SrAl3Si (I4mm) by the RPA on the bulk modulus (on r2SCAN's orbitals) → random phase approximation (RPA) bulk modulus B 61 GPa